Computed values

Task: estimate the r2SCAN meta-GGA result for Ni2MgCa2 (Immm).
Answer: permittivity at 633 nm (ε1) -5.1 and permittivity at 633 nm (ε2) 18

Task: estimate the r2SCAN meta-GGA result for AgPt5Ge (P4/mmm).
Answer: permittivity at 633 nm (ε1) -13 and permittivity at 633 nm (ε2) 22

Q: What does r2SCAN meta-GGA give for alpha-IrV?
A: The permittivity at 633 nm (ε1) is 19 and the permittivity at 633 nm (ε2) is 44.

Q: What does r2SCAN+rVV10 give for HgSn2Bi2 (C2/m)?
A: The permittivity at 633 nm (ε1) is -32 and the permittivity at 633 nm (ε2) is 21.

Q: What does r2SCAN meta-GGA give for Hf6P2S (C2/m)?
A: The permittivity at 633 nm (ε1) is 1.3 and the permittivity at 633 nm (ε2) is 20.

Q: What does r2SCAN meta-GGA give for In7CuLa2 (P4mm)?
A: The permittivity at 633 nm (ε1) is -5.0 and the permittivity at 633 nm (ε2) is 28.

Q: What does r2SCAN meta-GGA give for In3Pt12Ti (P4/mmm)?
A: The permittivity at 633 nm (ε1) is 2.2 and the permittivity at 633 nm (ε2) is 45.

Q: What does r2SCAN meta-GGA give for Au5Cu2La4 (P2/m)?
A: The permittivity at 633 nm (ε1) is -6.8 and the permittivity at 633 nm (ε2) is 11.

Q: What does r2SCAN meta-GGA give for Al6Rh5 (Immm)?
A: The permittivity at 633 nm (ε1) is -4.4 and the permittivity at 633 nm (ε2) is 21.

Q: What does r2SCAN meta-GGA give for La2ScCu3Ge4 (P-4m2)?
A: The permittivity at 633 nm (ε1) is 5.5 and the permittivity at 633 nm (ε2) is 20.

Q: What does r2SCAN meta-GGA give for Ga3Ag2Ca2 (C2/m)?
A: The permittivity at 633 nm (ε1) is -8.9 and the permittivity at 633 nm (ε2) is 19.

Task: estimate the r2SCAN meta-GGA result for AlAg3Ba2Ge4 (P-4m2).
Answer: permittivity at 633 nm (ε1) 4.7 and permittivity at 633 nm (ε2) 12

Task: estimate the r2SCAN meta-GGA result for GaIr3La2Ge4 (P-4m2).
Answer: permittivity at 633 nm (ε1) -3.2 and permittivity at 633 nm (ε2) 13

Task: estimate the r2SCAN+rVV10 result for Bi4CuRh3Sr2 (P-4m2).
Answer: permittivity at 633 nm (ε1) -3.8 and permittivity at 633 nm (ε2) 9.9

Q: What does r2SCAN meta-GGA give for SnGa2Ir (Cmcm)?
A: The permittivity at 633 nm (ε1) is 2.1 and the permittivity at 633 nm (ε2) is 26.

Task: estimate the r2SCAN meta-GGA result for Pd3Ni4Co (I4/mmm).
Answer: permittivity at 633 nm (ε1) -17 and permittivity at 633 nm (ε2) 19

Q: What does r2SCAN meta-GGA give for Y3Ir9Sn3Si2 (P-62m)?
A: The permittivity at 633 nm (ε1) is 2.4 and the permittivity at 633 nm (ε2) is 17.

Q: What does r2SCAN meta-GGA give for CoFeHf2 (P4/mmm)?
A: The permittivity at 633 nm (ε1) is 10 and the permittivity at 633 nm (ε2) is 16.

Q: What does r2SCAN meta-GGA give for Ti3GeC (Cmcm)?
A: The permittivity at 633 nm (ε1) is 4.3 and the permittivity at 633 nm (ε2) is 17.

Q: What does r2SCAN meta-GGA give for W8Nb (I4/mmm)?
A: The permittivity at 633 nm (ε1) is 0.48 and the permittivity at 633 nm (ε2) is 26.

Q: What does r2SCAN meta-GGA give for CaLaPt (P4/mmm)?
A: The permittivity at 633 nm (ε1) is -7.5 and the permittivity at 633 nm (ε2) is 13.

Task: estimate the r2SCAN meta-GGA result for Ba2CaIn3Sn4 (P-4m2).
Answer: permittivity at 633 nm (ε1) -2.9 and permittivity at 633 nm (ε2) 19

Q: What does r2SCAN+rVV10 give for SnSc6Sb5 (C2/m)?
A: The permittivity at 633 nm (ε1) is 6.2 and the permittivity at 633 nm (ε2) is 14.

Task: estimate the r2SCAN meta-GGA result for Ga2In2Au (P4/mbm).
Answer: permittivity at 633 nm (ε1) -33 and permittivity at 633 nm (ε2) 31